First-principles data

CdCl2 (R-3m), +1.5% biaxial strain in the (0001) plane; PBE+D3(BJ); strain-induced change in total energy 1.815 meV/atom; average in-plane normal stress (+ tensile, − compressive) 0.929 GPa
Sr$_{4}$In$_{2}$PN (Amm2, No. 38), uniaxial [100] strain of -1%; PBE; strain-induced change in total energy 0.529 meV/atom; uniaxial tensile stress (negative in compression) -0.525 GPa
PdPb$_{4}$ (Ccce, No. 68), uniaxial strain ∥ [010]: +1%, transverse dimensions constant; MACE-MPA-0 (machine-learned potential); strain-induced change in total energy 0.418 meV/atom; uniaxial tensile stress (negative in compression) 0.462 GPa
naquite (iron monosilicide), uniaxial [111] strain of +0.8%; r2SCAN; strain-induced change in total energy 0.878 meV/atom; uniaxial tensile stress (negative in compression) 3.379 GPa
ZrS$_{2}$ (zirconium disulfide), two-dimensional structure, ε$_{xx}$ = +1.5%, other strain components zero, x ∥ shortest lattice vector; LDA; strain-induced change in total energy 1.719 meV/atom; uniaxial stress (tension positive) 1.178 N/m
NaCl-type rubidium bromide, (110) in-plane biaxial strain of +3%, no out-of-plane cell relaxation; MACE-MPA-0+D3(BJ) (machine-learned potential); strain-induced change in total energy 6.659 meV/atom; average in-plane normal stress (+ tensile, − compressive) 0.833 GPa
rock-salt lead selenide (Fm$\bar{3}$m, No. 225), -1% biaxial strain parallel to (111); PBE; strain-induced change in total energy 1.347 meV/atom; average in-plane normal stress (+ tensile, − compressive) -0.714 GPa
alpha-zinc phosphide, -0.8% biaxial strain parallel to (001); PET-OMAD-S (machine-learned potential); strain-induced change in total energy 0.761 meV/atom; average in-plane normal stress (+ tensile, − compressive) -0.860 GPa
HfSSe (P2$_{1}$/m, No. 11), uniaxial [001] strain of +1.6%; SevenNet-l3i5+D3(BJ) (machine-learned potential); strain-induced change in total energy 1.761 meV/atom; uniaxial tensile stress (negative in compression) 1.546 GPa
BiSb$_{3}$Se$_{4}$Te$_{2}$ (Pm, No. 6), +1.6% biaxial strain parallel to (001); PBE+D3; strain-induced change in total energy 3.365 meV/atom; average in-plane normal stress (+ tensile, − compressive) 1.141 GPa
Cr$_{3}$C$_{2}$N (P$\bar{6}$2m, No. 189), +0.8% biaxial strain parallel to (0001); PET-MAD-S 1.6 (machine-learned potential); strain-induced change in total energy 1.696 meV/atom; average in-plane normal stress (+ tensile, − compressive) 4.205 GPa
GeSi3 (R3m), -1.2% biaxial strain in the (0001) plane; Tersoff (force field); strain-induced change in total energy 3.923 meV/atom; average in-plane normal stress (+ tensile, − compressive) -2.574 GPa
InGaAsSb (Pmm2), -2.25% uniaxial strain along [010], other dimensions held; BLYP; strain-induced change in total energy 4.067 meV/atom; uniaxial tensile stress (negative in compression) -1.841 GPa
ZrTiGeSi$_{3}$ (C2, No. 5), (001) in-plane biaxial strain of -3%, no out-of-plane cell relaxation; PET-OMat-S (machine-learned potential); strain-induced change in total energy 27.48 meV/atom; average in-plane normal stress (+ tensile, − compressive) -9.898 GPa
KLaTe2 (R-3m), +1% uniaxial strain along [1-100]; MACE-MPA-0 (machine-learned potential); strain-induced change in total energy 0.556 meV/atom; uniaxial tensile stress (negative in compression) 0.451 GPa
cinnabar-type mercury telluride, +2.25% biaxial strain parallel to (0001); PBEsol; strain-induced change in total energy 3.583 meV/atom; average in-plane normal stress (+ tensile, − compressive) 0.826 GPa